formula & space group & system & theory & remark & result \\
\hline
RuCoAl2 intermetallic & Fm-3m & Al_Ru⁰ defect, 32-atom supercell & r2SCAN+rVV10 & - & N(E) within ~0.4 eV of E_F 0.304 states/eV per atom \\
In3Al2GaS2Se4 & Cm & - & SevenNet-l3i5+D3(BJ) (machine-learned potential) & - & ΔE_f -0.58 eV/atom \\
Ti3Sb & Pm-3n & Pb substituting for Sb, 1 in 8 & BLYP & doubtful: it includes the strain energy of another functional's geometry & substitutional energy 1.02 eV \\
TiMo3N2 (titanium molybdenum nitride) & Imm2 & - & PET-MAD-S 1.6 (machine-learned potential) & - & volume per atom 11.9 Å³ per atom \\
Y2Pd2Pb intermetallic & P4/mbm & (100) surface plane, 11.6 Å thin film & DFT-PBEsol & - & surface formation energy 1.31 J/m^2 \\
NbWS4 (niobium tungsten sulfide) & Pm & 2D form, 1L nanosheet & LDA+SOC & - & N(E) within ~0.2 eV of E_F 0.488 states/eV per atom \\
(001)-oriented B20 RuSi surface & - & 21.3 Å thin film & DFT-r2SCAN & - & surface formation energy 2.28 J/m^2 \\
PdSi (palladium silicide) & P213 & Sn_Si defect, 1 out of 16 & DFT-r2SCAN & - & lattice parameter along the a axis 4.881 Å; average distance from the dopant site to its 13 nearest neighbors 2.905 Å; relative change in volume per atom 2.265 % \\